CuTaSe₃ in Pnma was studied in DFT (r2SCAN), where its m_h* along a equals 0.52 m_e, its effective hole mass parallel to b equals 1.2 m_e and its hole mass parallel to the c-axis equals 1.8 m_e.